Calculated properties

Na2LiBa3SbBi2 (#38)
functional: GGA-PBEsol
Li–neighbour distance averaged over the 12 closest atoms: 3.576 Å